DFT results

copper zinc germanium selenide (Cu2ZnGeSe4) in Fmm2; r2SCAN meta-GGA (remark: doubtful: the gap is so narrow that the bands may be crossed or inverted); calculated band gap Eg: 0.1 eV [experimental value: Cu2ZnGeSe4 (phase not stated): band gap = 1.6 eV (direct)]
CSi4Sn3 in Pmm2, (001) in-plane biaxial strain of +2%, no out-of-plane cell relaxation; TM; calculated band gap Eg: 0.0 eV
GeSe in P63/mmc; HISS; calculated band gap Eg: 0.0 eV [experimental value: GeSe (orthorhombic distorted rocksalt, Pnma): band gap = 1.1 eV]
ScY5Zn6 in Immm; r2SCAN meta-GGA; calculated band gap Eg: 0.0 eV
AsBa2BiLi2 in P-6m2; DD-r²SCANH; calculated band gap Eg: 1.4 eV
Ag3MnTi4 in P4/mmm; r²SCAN+rVV10; calculated band gap Eg: 0.0 eV
Bi2CuO6 in C2; BEEF-vdW; calculated band gap Eg: 0.0 eV
BrClFH3Pb in Pnma; HISS; calculated band gap Eg: 4.7 eV